Simulation summary

When the Ir monomer at an A step (square microfacet) on Os(0001) is calculated with transition-state theory on RPBE with r2SCAN+rVV10's prefactor (remark: the same calculation in r2SCAN+rVV10 missed its lab check on barriers), the per-path rate constant for hopping along the foot of the step at 25 °C is 7.4e-11 s⁻¹, the per-path rate constant for hopping along the foot of the step at 100 °C is 2.9e-06 s⁻¹, the per-path rate constant for hopping along the foot of the step at 250 °C is 0.49 s⁻¹ and the per-path rate constant for hopping along the foot of the step at 400 °C is 390 s⁻¹. We ran transition-state theory on r2SCAN+rVV10 on a single Al adatom at an A-type step on Al(111) with Bi in every other edge site (remark: this method missed its lab check on barriers; the adatom is metastable, as it's lower once it enters or rearranges the surface; the added element's arrangement is assumed) and found that its per-path rate constant for hopping along the foot of the step at 25 °C is 5e+08 s⁻¹, its per-path rate constant for hopping along the foot of the step at 100 °C is 3e+09 s⁻¹, its per-path rate constant for hopping along the foot of the step at 250 °C is 2.3e+10 s⁻¹ and its per-path rate constant for hopping along the foot of the step at 400 °C is 7e+10 s⁻¹. When an individual Bi adatom at the Ag(111) B-step with triangular microfacets is calculated with transition-state theory on PBEsol with r2SCAN+rVV10's prefactor (remark: the same calculation in r2SCAN+rVV10 missed its lab check on barriers), the per-path rate constant for hopping along the foot of the step at 25 °C is 240000 s⁻¹, the per-path rate constant for hopping along the foot of the step at 100 °C is 5.2e+06 s⁻¹, the per-path rate constant for hopping along the foot of the step at 250 °C is 1.8e+08 s⁻¹ and the per-path rate constant for hopping along the foot of the step at 400 °C is 1.2e+09 s⁻¹. We ran transition-state theory on r2SCAN+rVV10 with PBEsol's prefactor on an individual Fe adatom at the Pt(111) B-step with triangular microfacets (remark: this method missed its lab check on barriers; the slab's magnetism may be an artefact) and found that its per-path rate constant for hopping along the foot of the step at 25 °C is 98000 s⁻¹, its per-path rate constant for hopping along the foot of the step at 100 °C is 2.9e+06 s⁻¹, its per-path rate constant for hopping along the foot of the step at 250 °C is 1.4e+08 s⁻¹ and its per-path rate constant for hopping along the foot of the step at 400 °C is 1.2e+09 s⁻¹. We ran transition-state theory on RPBE with r2SCAN+rVV10's prefactor on a homoepitaxial Au adatom at a close-packed step on Au(100) (remark: the same calculation in r2SCAN+rVV10 missed its lab check on barriers) and found that its per-path rate constant for hopping along the foot of the step at 25 °C is 6.3e+06 s⁻¹, its per-path rate constant for hopping along the foot of the step at 100 °C is 8.4e+07 s⁻¹, its per-path rate constant for hopping along the foot of the step at 250 °C is 1.6e+09 s⁻¹ and its per-path rate constant for hopping along the foot of the step at 400 °C is 8.3e+09 s⁻¹.